Formula; Symmetry; System; Method; Remark; Result
LiAlGeS4; I-4; (101) facet; DFT (r2SCAN); may be polar; surface energy 0.61 J/m²
LiNbO3-type MgSnO3; -; -; r²SCAN, harmonic; -; "lowest optical phonon at Γ (negative if imaginary) by r2SCAN 195 cm⁻¹; highest phonon at Γ without the LO shift by r2SCAN 699 cm⁻¹; lowest phonon among the waves that double the cell (negative if imaginary) by r2SCAN 119 cm⁻¹; most imaginary phonon (negative, or 0 if there is none) by r2SCAN 0 cm⁻¹; top of the phonon spectrum by r2SCAN 729 cm⁻¹; mean phonon frequency by r2SCAN 386 cm⁻¹"
SiAs4Te8; F-43m; -; r²SCAN+rVV10; -; bulk modulus 32 GPa
CuIn3As2Te2; P-4m2; -; HSE06+D3; -; net moment 0.00 μB per atom
ZrAuIn; P-62c; -; DFT (r2SCAN); -; energy of formation -0.52 eV per atom
CrGeSbO6; P42nm; (101) surface; r²SCAN+U; may be polar; surface energy 1.75 J/m²
cubic BaNbO3; -; -; PBEsol+DMFT at 600 K; -; magnetic ions' share of the states at the poorer edge of the gap by DMFT, taken as 0 if there is no gap or a wide band sets it 0.00 %
TiNb2C2; C2/c; (11-1) surface; DFT (r2SCAN); -; surface energy 2.32 J/m²